{"formula": "Ti2NP", "sg": "R-3m", "case": "(11-20) surface, 6.4 Å film", "xc": "LDA", "average DOS within approximately ±0.2 eV of the Fermi level [states/eV per atom]": 0.604}
{"formula": "elemental tantalum(001)", "sg": "Im3̄m, no. 229", "case": "6.6 Å film", "xc": "revPBE+SOC", "average DOS within approximately ±0.2 eV of the Fermi level [states/eV per atom]": 1.401}
{"formula": "Se₄SnTi", "sg": "C2/m, no. 12", "case": "isolated sheet, 3 layers", "xc": "LDA", "average DOS within approximately ±0.2 eV of the Fermi level [states/eV per atom]": 0.277}
{"formula": "CoCuSi2", "case": "(010) film, about 11 Å thick (on the ordered crystal's own axes), with Ag for the outermost Cu", "xc": "r2SCAN", "average DOS within approximately ±0.2 eV of the Fermi level [states/eV per atom]": 0.417}
{"formula": "BCoNi(110)", "sg": "Fmmm, no. 69", "case": "3.6 Å film", "xc": "PBE", "average DOS within approximately ±0.2 eV of the Fermi level [states/eV per atom]": 1.061, "degree of spin polarisation around E_F [%]": -57.14, "highest spin moment of any atom [Bohr magnetons]": 1.270}
{"formula": "NbHfSe2Te2", "sg": "P2/m", "xc": "r2SCAN+rVV10", "average DOS within approximately ±0.2 eV of the Fermi level [states/eV per atom]": 0.516}
{"formula": "AlAu(100)", "sg": "P2₁/m, no. 11", "case": "19.1 Å film", "xc": "PBE+D3(BJ)", "average DOS within approximately ±0.2 eV of the Fermi level [states/eV per atom]": 0.267}
{"formula": "CuPdSn₂(010)", "sg": "Pnnm, no. 58", "case": "14.1 Å film", "xc": "RPBE", "remark": "doubtful", "average DOS within approximately ±0.2 eV of the Fermi level [states/eV per atom]": 0.479}
{"formula": "Al₄C₂Si(112̄0)", "sg": "R3̄m, no. 166", "case": "8.9 Å film", "xc": "PBE+D4", "average DOS within approximately ±0.2 eV of the Fermi level [states/eV per atom]": 0.073}
{"formula": "γ′-Co₃Ta(111)", "case": "10.4 Å film", "xc": "RPBE", "average DOS within approximately ±0.2 eV of the Fermi level [states/eV per atom]": 1.323}
{"formula": "nickel monosilicide", "case": "(100)-oriented film, about 8 Å thick, with Al for the outermost Si", "xc": "LDA", "average DOS within approximately ±0.2 eV of the Fermi level [states/eV per atom]": 0.538}
{"formula": "B₂FeNi(010)", "sg": "P2₁/m, no. 11", "case": "9.0 Å film", "xc": "PBEsol", "remark": "doubtful", "average DOS within approximately ±0.2 eV of the Fermi level [states/eV per atom]": 0.463}
{"formula": "FeB-type hafnium monosilicide(100)", "case": "13.6 Å film", "xc": "PBE", "remark": "doubtful: the k-mesh, or the interpolation on it, may be too coarse", "average DOS within approximately ±0.2 eV of the Fermi level [states/eV per atom]": 0.475}
{"formula": "α-niobium hemicarbide(100)", "sg": "Pnma, no. 62", "case": "5.4 Å film", "xc": "optB88-vdW", "average DOS within approximately ±0.2 eV of the Fermi level [states/eV per atom]": 1.026}
{"formula": "MnP-type tungsten monophosphide(100)", "case": "5.7 Å film", "xc": "PBEsol", "average DOS within approximately ±0.2 eV of the Fermi level [states/eV per atom]": 0.548}
{"formula": "Ta₂V", "sg": "Fmmm, no. 69", "xc": "PBE", "average DOS within approximately ±0.2 eV of the Fermi level [states/eV per atom]": 1.452, "average v_F [10⁵ m/s]": 4.022}
{"formula": "2H-metallic silver(0001)", "case": "18.8 Å film", "xc": "RPBE", "average DOS within approximately ±0.2 eV of the Fermi level [states/eV per atom]": 0.279}
{"formula": "NiCu", "case": "(11-20) film, about 7 Å thick ({110} on the underlying cubic axes), with Pt for the outermost Cu", "xc": "LDA", "average DOS within approximately ±0.2 eV of the Fermi level [states/eV per atom]": 1.352, "degree of spin polarisation around E_F [%]": -66.05, "highest spin moment of any atom [Bohr magnetons]": 0.729}
{"formula": "Al₃Ir(111)", "sg": "Pm3̄m, no. 221", "case": "8.9 Å film", "xc": "PBEsol", "remark": "doubtful: the k-mesh, or the interpolation on it, may be too coarse", "average DOS within approximately ±0.2 eV of the Fermi level [states/eV per atom]": 0.306}
{"formula": "iridium ditelluride", "case": "(100)-oriented film, about 10 Å thick", "xc": "PBE", "average DOS within approximately ±0.2 eV of the Fermi level [states/eV per atom]": 0.521}
{"formula": "GePdPtSi(100)", "sg": "Pmn2₁, no. 31", "case": "7.1 Å film", "xc": "optB88-vdW", "average DOS within approximately ±0.2 eV of the Fermi level [states/eV per atom]": 0.395}
{"formula": "hcp Cd", "sg": "P63/mmc", "xc": "LDA", "average DOS within approximately ±0.2 eV of the Fermi level [states/eV per atom]": 0.287}
{"formula": "CoCu(112̄0)", "sg": "P6̄m2, no. 187", "case": "4.9 Å film", "xc": "WC", "average DOS within approximately ±0.2 eV of the Fermi level [states/eV per atom]": 1.073, "degree of spin polarisation around E_F [%]": -68.68, "highest spin moment of any atom [Bohr magnetons]": 1.817}
{"formula": "B1 zirconium(III) nitride(001)", "case": "20.5 Å film", "xc": "PBE", "average DOS within approximately ±0.2 eV of the Fermi level [states/eV per atom]": 0.348}